- La3Ag4In2 in C2/m, No. 12: DFT (r2SCAN) mean Bader effective charge Q_B of La 1.43 e, mean Bader effective charge Q_B of Ag -0.82 e, mean Bader effective charge Q_B of In -0.51 e
- Cs2NpI5Br in I4mm, No. 107: r2SCAN+U EFG tensor eigenvalue V_zz for Cs 0.76 ×10²¹ V/m², EFG asymmetry parameter η at the Cs site 0.01, magnitude of the Cs quadrupole coupling constant 0.063 MHz, maximum cesium nuclear quadrupole resonance (NQR) frequency 0.013 MHz, EFG tensor eigenvalue V_zz for Br 7.61 ×10²¹ V/m², EFG asymmetry parameter η at the Br site 0.00
- Li3Co9O16 in P1, No. 1: r2SCAN+U shifted to the HSE06 gap n (λ = 589 nm, E at 43° to b) 2.89, real part of the refractive index at 589 nm with the electric field 46° off the a axis 3.05, n (λ = 589 nm, E at 15° to c) 3.39
- Rb2MgGeCl6 in Fm-3m: r2SCAN+rVV10 mean Bader effective charge Q_B of Rb 0.89 e, mean Bader effective charge Q_B of Mg 1.74 e, mean Bader effective charge Q_B of Ge 1.23 e, mean Bader effective charge Q_B of Cl -0.79 e
- Zr3SeCl7 in P3m1, No. 156: r2SCAN+rVV10 maximum spin moment within an atomic sphere 0.49 Bohr magnetons
- Tl3Dy2ErTe6 in C2/m, No. 12: r2SCAN+rVV10 formation energy from the elements -1.2 eV per atom
- CrTa2S6 in C2/m: r2SCAN+rVV10 EFG tensor eigenvalue V_zz for Cr 8.60 ×10²¹ V/m², EFG asymmetry parameter η at the Cr site 0.05, magnitude of the Cr quadrupole coupling constant 31.2 MHz, maximum chromium nuclear quadrupole resonance (NQR) frequency 15.6 MHz, EFG tensor eigenvalue V_zz for Ta -13.9 ×10²¹ V/m², EFG asymmetry parameter η at the Ta site 0.59
- Na2AgNbSe4 in I-42m: DFT (r2SCAN) V/N 24 A^3/atom
- Zr4NiGe in P4/mcc, No. 124: DFT (r2SCAN) EFG tensor eigenvalue V_zz for Zr 5.75 ×10²¹ V/m², EFG asymmetry parameter η at the Zr site 0.33, magnitude of the Zr quadrupole coupling constant 24.5 MHz, maximum zirconium nuclear quadrupole resonance (NQR) frequency 7.19 MHz, EFG tensor eigenvalue V_zz for Ni 2.27 ×10²¹ V/m², EFG asymmetry parameter η at the Ni site 0.00
- Ca2AgUS5 in Cmc21: DFT (r2SCAN) hole effective mass along the c axis 1.6 m0, hole effective mass along a 4.9 m0
- Cs3ScU2Te6 in C2/m, No. 12: r2SCAN+rVV10 magnetic moment 0.5 μB/atom
- Co2Nb9S6 in P-62m: DFT (r2SCAN) EFG tensor eigenvalue V_zz for Co 2.05 ×10²¹ V/m², EFG asymmetry parameter η at the Co site 0.39, magnitude of the Co quadrupole coupling constant 20.8 MHz, maximum cobalt nuclear quadrupole resonance (NQR) frequency 4.38 MHz